[DD-r2SCAN] InGaZnO4 (P2/m), Sn on In's site next to Zn on Ga's site, with its cations ordered, on the In site with 6 O neighbours at a mean 2.19 Å, net spin 1 μB at charge +1 and 0 μB at charge 0 (remark: such values missed their lab check): vertical emission energy if radiative (electron capture at charge +1) = 1.83 eV, vertical photoionization energy (electron release from charge 0) = 4.02 eV, vertical emission energy if radiative (hole capture at charge 0) = 0.06 eV, vertical photoionization energy (hole release from charge +1) = 2.25 eV
[r2SCAN+rVV10] AbbA BaaB AbbA BaaB-stacked 4-layer GaSe, stacking listed bottom to top, anions in uppercase (remark: not checked against measurements): interlayer binding energy (per interface) = 15.03 meV/Å², electrostatic potential step (vacuum above minus below) = 0.0 mV, out-of-plane 2D polarization (positive upward) = 0.000 pC/m
[HSE06 + one-dimensional multiphonon theory] AlAs, V_As defect, M_tot = 0 μ_B at q = +1, M_tot = 1 μ_B at q = 0 (remark: one charge is never the lowest (negative U); the carrier changes its orbital on the way; from an extrapolated curve; other routes probably dominate; such values missed their lab check badly, and real capture can be far faster): direct multiphonon capture cross-section at 300 K (electron capture at charge +1) = 1.3e-17 cm², direct multiphonon capture cross-section at 150 K (electron capture at charge +1) = 2.1e-17 cm², direct multiphonon capture cross-section at 450 K (electron capture at charge +1) = 9.1e-18 cm², direct multiphonon capture coefficient at 300 K (electron capture at charge +1) = 2.6e-10 cm³/s, activation energy of the capture cross-section near 300 K (electron capture at charge +1) = -0.02 eV
[harmonic transition-state theory on r2SCAN+rVV10//rev-vdW-DF2] Co(CO)4* ⟶ Co(CO)3* + CO* on Co/Si-terminated CoSi(100) with a CH3 areal density of 5.1 per nm², cell cross-section 1.17 nm^2 (remark: the same calculation in rev-vdW-DF2 missed its lab check on clean surfaces' barriers; the barrier may be too low, as DFT didn't follow the whole path; no saddle was found on the path; the slab's lower magnetic state isn't used; may be too fast, as any rise to the separated fragments isn't counted): log10 of the reaction probability per collision from the gas (300 °C, if the layer doesn't block it) = 0.0
[r2SCAN+rVV10] a free-standing (100) film of 8 cation layers cut from tetragonal (P42/nmc) HfO2, indexed on a 3.6 × 3.6 × 5.2 Å cell, 2×1 cell, bare (remark: not checked against measurements; it may have no barrier to the lower form; only metastable): mean bond length of O bound to 1 cation (at the face with the higher vacuum level) = 1.77 Å, mean Bader charge of O bound to 1 cation (at the face with the higher vacuum level) = -1.07 e, mean bond length of O bound to 2 cations (at the face with the higher vacuum level) = 2.01 Å, mean Bader charge of O bound to 2 cations (at the face with the higher vacuum level) = -1.30 e, mean bond length of O bound to 3 cations (at the face with the higher vacuum level) = 2.13 Å, mean Bader charge of O bound to 3 cations (at the face with the higher vacuum level) = -1.30 e
[PBEsol on HSE06 geometries] 4H-SiC (P63mc), Si on C's site next to Si on C's site, 4H polytype, charge +1, spin 1/2, on the hexagonal site of C and the hexagonal site of C, about Cs symmetry, nucleus: C with 4 Si at 1.87 to 1.90 Å, 3.22 Å from the atom with the most spin, mean of 2 alike: isotropic ¹³C hyperfine coupling a = 10.8 MHz, axial ¹³C hyperfine coupling b (A∥ = a + 2b) = 9.94 MHz, net spin on the atom (in its Voronoi cell) = 0.088 electrons
[binary-encounter-Bethe (BEB) theory on Hartree-Fock orbitals with an ωB97M-V threshold] gaseous SbHF2, name: difluorohydridoantimony (remark: this method missed its lab check): peak total electron-impact ionization cross section = 5.77 Å²
[HSE] Si•(O₂Si) dangling bond near the Si(110)/SiO2 boundary, 1.4 Å into the amorphous SiO2 from interface 1, total charge 0, reaction: Si-F + H2O → Si-OH + HF (remark: one path at one site in one model; a route with other bond changes is lower; the products have a lower arrangement; not checked against measurements): reverse barrier = 0.75 eV
[r2SCAN ΔSCF] GaP, H_i-Mg_Ga complex, charge 0, atom: P with 3 Ga at 2.32 to 2.34 Å and 1 Mg at 2.39 Å, 2.4 Å from the defect (remark: such values missed their lab check, which had only other elements; one k-point can split like atoms by about 0.3 eV): core-level P 2p binding-energy shift (relative to the perfect crystal) = -0.48 eV, initial-state part of the P 2p shift (relative to the perfect crystal) = -0.59 eV, final-state (screening) part of the P 2p shift (relative to the perfect crystal) = 0.11 eV
[harmonic transition-state theory on RPBE//rev-vdW-DF2] the reaction SiH3Cl* → SiH3* + Cl* on Ni/Si-terminated NiSi(111) precovered with 8.6 CO per nm², 1.16 nm² cell (remark: the surface itself rearranges; the layer rearranges into a higher form than its reference, and a lower one may exist; the barrier may be too high, as the path starts above the reactants' lowest state): log10 of the backward rate constant in s⁻¹ (300 °C, per site at unit coverages) = -9.2
[DD-PBE0 on HSE06 geometries] beta-Ga2O3 (C2/m, monoclinic), V_Ga-In_Ga complex, charge -1, spin 1, on the Ga site with 4 O at a mean 1.84 Å and the Ga site with 6 O at a mean 2.00 Å, about Cs symmetry, nucleus: Ga with 6 O at 1.92 to 2.10 Å, 8.52 Å from the atom with the most spin, mean of 2 alike: quadrupole coupling eQVzz/h of ⁶⁹Ga = 12.5 MHz, net spin on the atom (in its Voronoi cell) = -0.006 electrons
[r2SCAN ΔSCF on r2SCAN+rVV10 geometries] bare GaAs(110), O atom (bonded to H and O) of intact adsorbed H2O2, coverage 0.74 per nm² (remark: not checked against measurements; at best metastable, as a reacted form is lower): initial-state part of the O 1s shift (relative to O bonded to H and O in gaseous H2O2) = 0.75 eV
[LC-ωPBE-D3(BJ)/SMD//B3LYP-D4] aqueous-phase Nb–N bond scission by F⁻ in the model cluster NbO(OH)2-NHNbO(OH)2 for the oxidised surface of niobium nitride, plus 3 explicit H2O, etchant conc. 1 M, route beginning with attachment of the incoming group to the metal (remark: this method missed its lab check; the change with temperature is unreliable; the metal has fewer neighbors than in many solids, so may react far more easily than its film; the metal may hold too few waters; ωB97M-V's barriers on metals are below measured ones; forms with a further bridge, which can be much lower, were left out): log10 of the Eyring rate per bond in s⁻¹ (80 °C, 1 mol/L of etchant) = 8.8
[HSE06 on r2SCAN geometries] amorphous Ga-Zn oxide (Ga:Zn = 1:2), Zn atom (bonded to 4 O; 3.98 Å from the defect) at interstitial H (charge +1; as a hydroxyl; nearest metals Zn at 2.4 Å, Zn at 2.5 Å, Zn at 2.6 Å, Zn at 3.2 Å and Zn at 3.2 Å) (remark: such values missed their lab check; a learned potential made the glass): quadrupole coupling C_Q of ⁶⁷Zn = 18.6 MHz
[ωB97X-D3(BJ)] transition state of the gas-phase protolysis WH(CH3O)Cp2 + CH3OH → W(CH3O)2Cp2 + H2, S = 0 pathway: W-H distance (breaking bond) = 1.91 Å, W-H Mayer bond order (breaking bond) = 0.49, H-O distance (breaking bond) = 1.22 Å, H-O Mayer bond order (breaking bond) = 0.37, W-O distance (forming bond) = 2.07 Å, W-O Mayer bond order (forming bond) = 0.61
[rev-vdW-DF2] Al(CH3)3I adsorbed on Al-terminated D023-ZrAl3(110) (remark: an adsorbate has partly split): net Bader charge on the adsorbate = -0.79 e, work function change on adsorption (one adsorbate per 1.47 nm²) = 0.23 eV, highest harmonic wavenumber of the adsorbate = 3008 cm-1